formula & space group & case & theory & volume [Å³/atom] \\
\hline
cubic ordered CdSe$_{0.25}$S$_{0.75}$ & No. 215 & - & revPBE+D3(BJ) & 25 \\
monoclinic ordered PtPdGe$_{0.5}$Si$_{1.5}$ & No. 6 & (001) plane strained biaxially by +1% & PBEsol & 15 \\